{"formula": "Fe2Ni3", "case": "film, in (001) orientation,, about 13 Å thick ({110} on the underlying cubic axes), with Co for the outermost Ni", "xc": "PBE", "mean nearest-neighbor separation [Å]": 2.464, "thickness t measured between outermost atomic centres [Å]": 11.25, "nearest-neighbour distance from a substitution site to the rest of the slab [Å]": 2.442}
{"formula": "IrPdSi2(010) surface", "sg": "No. 31", "case": "10.8 Å film", "xc": "PBEsol", "mean nearest-neighbor separation [Å]": 2.397, "height difference between the highest and lowest nuclei in the film [Å]": 9.773, "minimum interatomic distance [Å]": 2.329}
{"formula": "HfCoNiSi2(100) surface", "sg": "No. 119", "case": "7.4 Å film", "xc": "r2SCAN", "mean nearest-neighbor separation [Å]": 2.297, "height difference between the highest and lowest nuclei in the film [Å]": 5.952, "minimum interatomic distance [Å]": 2.178}
{"formula": "orthorhombic PtSi(010) surface", "case": "5.5 Å film", "xc": "PBE", "mean nearest-neighbor separation [Å]": 2.395, "height difference between the highest and lowest nuclei in the film [Å]": 3.498, "minimum interatomic distance [Å]": 2.381}